Computed values

crystal, symmetry, method, formation energy per atom [eV/atom]
GdCoAl4Si2, No. 123, r2SCAN, -0.43